crystal; symmetry; case; functional; remark; result
ThNI; P4/nmm; -; TASK; -; electron effective mass m* 0.82 m0
AuMn3N; Pm-3m; As-for-N substitution, 1 in every 8 substituted; DFT (r2SCAN); not the ground state; substitution energy 4.66 eV
Ti6Sn2O; Fm-3m; (111) surface, 4.8 Å film; DFT-PBEsol; -; near-Fermi-level density of states (DOS, window half-width ≈ 0.2 eV) 1.380 states/eV per atom
GdMn3O12V4; Im-3; neutral Mn monovacancy, 40-atom simulation cell, with respect to the elemental phases; DFT-PBEsol; -; energy of formation -0.08 eV